Calculated properties

a single Co adatom on Au(111) under 1.5% of biaxial compression by transition-state theory on r2SCAN+rVV10 (remark: not checked against measurements) -> jump rate per path along the easiest diffusion direction at 25 °C 7.5e+10 s⁻¹
Ni/Cu(100) (single adatom, 1.5% biaxial compression) by transition-state theory on r2SCAN+rVV10 (remark: not checked against measurements) -> jump rate per path along the easiest diffusion direction at 25 °C 94 s⁻¹, jump rate per path along the easiest diffusion direction at 100 °C 13000 s⁻¹, jump rate per path along the easiest diffusion direction at 250 °C 3.4e+06 s⁻¹, jump rate per path along the easiest diffusion direction at 400 °C 7.4e+07 s⁻¹